DFT results

CCSD(T)//ωB97X-D3(BJ) run on the gas-phase dissociative electron attachment e⁻ + TeI3 → TeI2 + I⁻ (remark: not checked against measurements) finished: thermochemical threshold energy at 0 K = -2.49 eV
r2SCAN-D4//ωB97X-D3(BJ) run on dissociative attachment of a free electron to NbO2(OH) (gas phase, products NbO(OH)⁻ and O) (remark: not checked against measurements; a ground state's spin is unsure) finished: thermochemical threshold energy at 0 K = 5.79 eV
r2SCAN-D4//ωB97X-D3(BJ) run on gas-phase dissociative electron attachment e⁻ + Ta(OEt)4 → Ta(OEt)3 + OEt⁻ (remark: not checked against measurements) finished: thermochemical threshold energy at 0 K = 2.41 eV
B2GP-PLYP-D3(BJ)//ωB97X-D3(BJ) run on the gas-phase dissociative electron attachment e⁻ + AsOF2 → AsOF⁻ + F (remark: not checked against measurements) finished: thermochemical threshold energy at 0 K = 0.93 eV
ωB97M-V//ωB97X-D3(BJ) run on gas-phase dissociative ionization e⁻ + Mo(tBu)Cl5 → MoCl5 + tBu⁺ + 2 e⁻ (remark: not checked against measurements; the neutral has a lower form) finished: thermochemical threshold energy at 0 K = 6.68 eV
r2SCAN-D4//ωB97X-D3(BJ) run on gas-phase dissociative ionization e⁻ + Al(NMe2)2 → Al(NMe2) + NMe2⁺ + 2 e⁻ (remark: not checked against measurements; a ground state's spin is unsure; the ion is taken intact, though it has a lower isomer) finished: thermochemical threshold energy at 0 K = 10.67 eV
CCSD(T)//ωB97X-D3(BJ) run on gas-phase dissociative ionization e⁻ + Zr(NEt2) → Zr + NEt2⁺ (rearranged) + 2 e⁻ (remark: not checked against measurements; a ground state's spin is unsure; an atom's spin-orbit lowering may be too small) finished: thermochemical threshold energy at 0 K = 8.72 eV
ωB97M-V//ωB97X-D3(BJ) run on dissociative (e,2e) reaction of gas-phase LiH yielding Li⁺ and atomic H (remark: not checked against measurements) finished: thermochemical threshold energy at 0 K = 7.85 eV
ωB97M-V//ωB97X-D3(BJ) run on gas-phase dissociative electron attachment e⁻ + Cu(acac)(PH3) → Cu(PH3)⁻ (as loosely held pieces) + acac, acac: acetylacetonato (remark: not checked against measurements) finished: thermochemical threshold energy at 0 K = 3.47 eV
ωB97M-V//ωB97X-D3(BJ) run on dissociative ionization of gaseous AuCl(PF3) to AuCl⁺ + PF3 + 2e⁻ by electron impact (remark: not checked against measurements) finished: thermochemical threshold energy at 0 K = 12.47 eV
PBE0-D3(BJ)//ωB97X-D3(BJ) run on the gas-phase dissociative ionization e⁻ + RuCl(CO) → Ru(CO) + Cl⁺ + 2 e⁻ (remark: not checked against measurements; a ground state's spin is unsure) finished: thermochemical threshold energy at 0 K = 16.57 eV
PBE0-D3(BJ)//ωB97X-D3(BJ) run on the gas-phase ion-pair formation e⁻ + ZrCl3(O2CH) → ZrCl3⁺ + O2CH⁻ + e⁻ (remark: not checked against measurements) finished: thermochemical threshold energy at 0 K = 9.55 eV